Simulation summary

Formula & Symmetry & Case & Method & Result \\
\hline
HfZrSiN3 & I4mm & - & PBEsol & DOS within ~0.2 eV of E$_F$ 0.135 states/eV per atom; direction-averaged Drude plasma frequency 4.425 eV; Drude ħω_p (ab-plane component) 5.191 eV; free-carrier plasma energy in the c direction 2.200 eV; orientationally averaged ρλ figure of merit 20.19 10⁻¹⁶ Ω m²; resistivity–mean free path product in the basal plane 14.83 10⁻¹⁶ Ω m² \\
TaTiN$_2$ & P$\bar{6}$m2 & keeping the HfTaN$_2$ lattice & PBE & DOS within ~0.2 eV of E$_F$ 0.510 states/eV per atom; ⟨v$_F$⟩ 3.361 10⁵ m/s \\
fluorite-type Ga$_2$Pt & - & +1% (110) biaxial strain & LDA & DOS within ~0.2 eV of E$_F$ 0.377 states/eV per atom; ⟨v$_F$⟩ 10.47 10⁵ m/s; average in-plane normal stress (+ tensile, − compressive) 0.985 GPa \\
Zr$_2$CN & P4/mmm & - & PBE & DOS within ~0.2 eV of E$_F$ 0.255 states/eV per atom; ⟨v$_F$⟩ 7.958 10⁵ m/s \\